Simulation summary

With r2SCAN meta-GGA, we obtain for V₃WCr [C2/m, monoclinic] a DOS near EF (about ±0.2 eV) of 1.016 states/eV per atom. With BEEF-vdW, we obtain for a (101̄0) slab of MgSn₅ [P6̄2m, hexagonal] (slab thickness = 19.7 Å) a DOS near EF (about ±0.2 eV) of 0.524 states/eV per atom.